DFT results

DFT-PBEsol run on Cu2 I3 Rb1 (space group Pnma) finished: calculated largest energy gap near the Fermi level = 2.131 eV, calculated occupied-unoccupied gap = 2.131 eV
DFT (r2SCAN) run on S3 Sn1 Te1 Zr1, Bi_{S} center (site 1 of 3) in a sheet, substituted fraction x = 1/18 (remark: doubtful) finished: workfunction = 5.21 eV
DFT-PBEsol run on Ag1 As3 Ca2 Cu4 (space group C222), Te_{As} center (4-fold site), substituted fraction x = 1/9 finished: substitution energy E_sub = 0.03 eV
DFT-PBEsol run on Fe1 Mn1 O6 Sr2 (space group P4/mmm), V_{O}^{0} center (next to 1 Fe and 1 Mn), 40-atom host supercell finished: electronic DOS in a window of about ±0.4 eV centered on the Fermi energy = 0.277 states/eV per atom, spin polarisation in the vicinity of the Fermi level = -1.75 %, total spin moment per cell = 26.92 μB, maximum spin magnetic moment on a single atom = 2.879 μB
DFT-PBEsol run on Ba5Pd2Sn (space group Fmmm), neutral H interstitial, 32-atom cell (remark: doubtful: the moment doesn't fit the electron count, so bands are partly filled on this k-mesh) finished: total spin moment per cell = 1.714 μB, maximum spin magnetic moment on a single atom = 0.038 μB
HSEsol run on MgZn4Se5 (space group I-4), (100) surface, 9.0 Å film finished: calculated E_gap = 2.16 eV
vdW-DF3-opt2 run on Sr2CuO3 (space group Immm) finished: electronic DOS in a window of about ±0.4 eV centered on the Fermi energy = 0.129 states/eV per atom
DFT (r2SCAN) run on Al8 Cr4 Lu1 (space group I4/mmm), V_{Cr}^{0} center, 26-atom cell, μi = μi(pure element) (remark: doubtful: the cells may be in different spin or electronic states, so their differences needn't come from the stated change) finished: ΔEf = -0.28 eV